Simulation summary

CsGaSbH (P3m1)
functional: r2SCAN meta-GGA
remark: doubtful
hole mass (harmonic mean over directions): 0.131 m_e